Calculated properties

Crystal; Symmetry; Case; Method; Remark; Result
magnesium oxide (MgO); -; vanadium-on-magnesium substitution, charge state +1, 2 unpaired electrons; DFT (r2SCAN); -; displacement of V from the lattice site 0.00 Å
SiH(CH3)3 + GeH4 → SiH2(CH3)2 + GeH3CH3 (gas-phase ligand exchange); -; -; r2SCAN-D4//ωB97X-D3(BJ); not checked against measurements; activation enthalpy at 298 K (from separated reactants, singlet path) 312.5 kJ/mol
β-Ga2O3(010), hydroxylated, terminal OH 5.8 nm⁻², bridging OH 5.8 nm⁻²; -; reaction O-H* + Hf(NMe2)4 → O-Hf(NMe2)3* + HNMe2 (first ligand exchange), 1.37 nm² simulation cell; rev-vdW-DF2//r2SCAN+rVV10; "not checked against measurements; a surface atom is also pulled from its site; other bonds change too"; "reaction energy (from the separated reactants to the separated products) -1.41 eV; desorption energy of the gaseous product 0.82 eV"
amorphous In-Ga-Zn oxide (In:Ga:Zn = 1:2:1); -; O atom (bonded to 2 Ga and 1 Zn at 1.79 to 2.02 Å), defect-free, quenched sample 8; HSE06 on r2SCAN geometries; "such values missed their lab check; a learned potential made the glass"; quadrupole coupling C_Q of ¹⁷O -5.38 MHz
pristine (110) facet of rutile-type TiO2; -; "C atom (in C2H6N; bonded to 3 H and N; one of 2 alike) of reacted Hf(NMe2)4 (split into C6H18HfN3 (on O and Ti) and C2H6N (on Ti)), θ = 0.87 nm⁻²"; r2SCAN+rVV10; other products may be lower; "shortest bond length C-H 1.09 Å; longest bond length C-H 1.10 Å; bond length C-N 1.45 Å; height above the adsorbate-free surface's top heavy atom 1.8 Å"
an O vacancy with added Se near the interface of amorphous SiO2 on amorphous InGaZnO4; -; 1.3 Å into the amorphous InGaZnO4 from interface 1; TASK; "one site in one model; includes a wider rearrangement of the stack; the same calculation in HSE06 missed its lab check"; transition level above valence band of amorphous InGaZnO4 (+2/0) 1.03 eV
Si(CH3)2(CHCH2) adsorbed on Al/Cu-terminated η2-CuAl(001) (axes b < c < a); -; -; optB88-vdW//rev-vdW-DF2; the same calculation in rev-vdW-DF2 missed its lab check; formation energy (against CH4(g), SiH4(g) and H2(g)) 1.12 eV
diffusion of the F interstitial or interstitialcy along the Σ7 (21-30) twin boundary in WC-type TaN; -; -; DFT (r2SCAN); not checked against measurements; segregation energy from the same defect in bulk TaN (negative if bound) -4.12 eV
HZO (HfZrO4); Pc; tungsten–carbon complex (W_{Hf}–C_{O}), polar orthorhombic phase, Hf and Zr in alternate (001) planes, charge -1, spin 1/2, on the O site with 1 Hf and 2 Zr at a mean 2.11 Å, about C1 symmetry, nucleus: Zr with 7 O at 2.04 to 2.24 Å, 3.41 Å from the atom with the most spin; hybrid DFT (HSE06); -; "net spin on the atom (in its Voronoi cell) 0.006 electrons; net s spin on the atom (in its PAW sphere) 0.003 electrons; net d spin on the atom (in its PAW sphere) 0.004 electrons"
β-Si3N4(0001) surface with 6.0 NH2 groups and 6.0 NH groups per nm²; -; etch step (*N)2(*NH)SiCl + HF(g) → (*N)(*NH)SiClF + *NH (HF breaking the Si-N back bond (to *N)), lateral cell size: 1.50 nm²; r2SCAN+rVV10; "this method missed its lab check on barriers; a higher saddle may lie on the way; the saddle covers only a later part of the step"; "activation barrier (from the adsorbed state) 1.67 eV; transition-state energy (relative to the separated reactants) 0.85 eV"
surface reaction CH3C(CH)NCCHN_ads → CH2C(CH)NCCHN_ads + H_ads on CoSi2(110), Co/Si termination; -; -; r2SCAN+rVV10//rev-vdW-DF2; the same calculation in rev-vdW-DF2 missed its lab check; activation barrier from the adsorbed reactant 0.80 eV
reaction Al(N(CH3)2)3* → Al(N(CH3)2)2* + N(CH3)2* on Al-terminated θ-CuAl2(001) precovered with 2.2 dmap per nm²; -; 1.83 nm² cell, dmap: 1-dimethylamino-2-propoxide; optB88-vdW//rev-vdW-DF2; "the same calculation in rev-vdW-DF2 missed its lab check on clean surfaces' barriers; the layer rearranges into a higher form than its reference, and a lower one may exist; the surface itself rearranges"; activation barrier from the adsorbed reactant 0.91 eV